Calculated properties

monoclinic Tl<sub>2</sub>WO<sub>6</sub> (space group P2/c) by DFT-r2SCAN => crystal density 9.50 g/cc, cohesive energy E<sub>c</sub> 4.71 eV per atom
monoclinic Cu<sub>5</sub>ScO<sub>4</sub> (space group P2/c) by DFT-r2SCAN => crystal density 5.70 g/cc, E<sub>hull</sub> (compound itself excluded from the hull) 92 meV/atom, cohesive energy E<sub>c</sub> 4.74 eV per atom
tetragonal FeCo<sub>4</sub>SiB<sub>2</sub> (space group I4/mcm) by DFT-r2SCAN => crystal density 7.42 g/cc, E<sub>hull</sub> (compound itself excluded from the hull) 119 meV/atom, cohesive energy E<sub>c</sub> 5.31 eV per atom, density of states at the Fermi level 0.45 per eV per atom
monoclinic Cu<sub>3</sub>SnO<sub>4</sub> (space group C2/m) by r2SCAN+U+rVV10 => crystal density 6.25 g/cc, E<sub>hull</sub> (compound itself excluded from the hull) 34 meV/atom
monoclinic FeNi<sub>3</sub>Ge<sub>3</sub>As (space group Pm) by DFT-r2SCAN => crystal density 8.11 g/cc, E<sub>hull</sub> (compound itself excluded from the hull) 38 meV/atom, cohesive energy E<sub>c</sub> 4.33 eV per atom, density of states at the Fermi level 0.29 per eV per atom
V(AsO4)F (space group C2/m) by r2SCAN+U+rVV10 => crystal density 3.74 g/cc
trigonal BaMg<sub>2</sub>In<sub>2</sub>N<sub>4</sub> (space group P-3m1) by DFT-r2SCAN => crystal density 5.65 g/cc, E<sub>hull</sub> (compound itself excluded from the hull) 87 meV/atom, cohesive energy E<sub>c</sub> 3.79 eV per atom
tetragonal Hf<sub>2</sub>Mo<sub>2</sub>N (space group P4/mmm) by DFT-r2SCAN => crystal density 12.43 g/cc, E<sub>hull</sub> (compound itself excluded from the hull) 49 meV/atom, cohesive energy E<sub>c</sub> 6.58 eV per atom, density of states at the Fermi level 0.49 per eV per atom
monoclinic Mg<sub>3</sub>In<sub>2</sub>N<sub>4</sub> (space group P2<sub>1</sub>/c), without spin polarization by DFT-r2SCAN => crystal density 5.02 g/cc, cohesive energy E<sub>c</sub> 3.70 eV per atom
orthorhombic Ba<sub>2</sub>GeTe<sub>2</sub>Se<sub>2</sub> (space group Pnma) by r2SCAN+rVV10 => crystal density 5.18 g/cc, E<sub>hull</sub> (compound itself excluded from the hull) 60 meV/atom, cohesive energy E<sub>c</sub> 4.08 eV per atom
monoclinic SiB<sub>5</sub>C (space group Cm) by DFT-r2SCAN => crystal density 2.64 g/cc, E<sub>hull</sub> (compound itself excluded from the hull) 81 meV/atom, cohesive energy E<sub>c</sub> 6.20 eV per atom
tetragonal ZrMo<sub>2</sub>O<sub>6</sub> (space group P4<sub>2</sub>/mnm) by DFT-r2SCAN => crystal density 5.88 g/cc, E<sub>hull</sub> (compound itself excluded from the hull) 121 meV/atom, cohesive energy E<sub>c</sub> 6.31 eV per atom, density of states at the Fermi level 0.24 per eV per atom